InGaZnO₄ in a low-density amorphous state at 5.53 g/cm³, Ga atom (bonded to 4 O; to 5 O without the defect; 2.50 Å from the defect) at an O vacancy (charge +2; the missing O was bonded to 2 In and 2 Ga; nearest metals In at 2.3 Å, Ga at 2.5 Å, In at 2.6 Å, Ga at 3.0 Å and Ga at 3.3 Å)
functional: r2SCAN
remark: not checked against measurements; a learned potential made the glass; without the cell's charged background, about 0.2 eV higher per unit of positive charge; with the core hole its sign may differ
Ga 1s binding energy shift in the initial-state approximation, relative to the Ga mean in the pristine film: 0.64 eV
initial-state Ga 1s core-level binding energy shift relative to the same atom in the defect-free structure: 0.27 eV